Simulation summary

crystal	space group	case	functional	remark	mean radial shift ⟨Δr⟩ of the defect's first neighbours (negative if inward) [Å]	maximum host-atom displacement [Å]
AlInLa	#187	neutral aluminum antisite on the lanthanum site, 36-atom cell	PBEsol	doubtful: the cell's symmetry or starting geometry may have kept it from a lower structure	-0.148	0.440